Simulation summary

Al3V [I4/mmm], antisite disorder, D022 structure, long-range order parameter 0.75, where 1 is ordered and 0 random, begun with parallel moments
functional: PBEsol
typical distance from V to the nearest V: 2.81 Å
typical distance from V to the nearest Al: 2.64 Å
typical distance from Al to the nearest Al: 2.66 Å

orthorhombic TiSi2 [#70], V randomly substituted for Ti, 2.9 per 100 lattice sites, or 9% of the Ti sites
functional: PBEsol
typical distance from V to the nearest V: 4.44 Å
typical distance from V to the nearest Ti: 3.16 Å
typical distance from V to the nearest Si: 2.50 Å
typical distance from Ti to the nearest Ti: 3.16 Å
typical distance from Ti to the nearest Si: 2.53 Å
typical distance from Si to the nearest Si: 2.51 Å

cubic W [#229], V randomly substituted for W, 25.0 per 100 lattice sites
functional: PBEsol
typical distance from V to the nearest V: 2.65 Å
typical distance from V to the nearest W: 2.65 Å
typical distance from W to the nearest W: 2.67 Å